Calculated properties

r²SCAN gives the Al-Cl pair (Al on Ru's site and Cl off-centre on a vacant Ru site) in hexagonal elemental ruthenium in P63/mmc (96-site supercell, 3.68 Å apart, on lattice sites 4.27 Å apart, sharing 3 host neighbours, Cl beside 3 Ru) a closest Cl-Ru contact of 2.27 angstrom and a displacement of Cl from the ideal lattice site of 0.58 angstrom.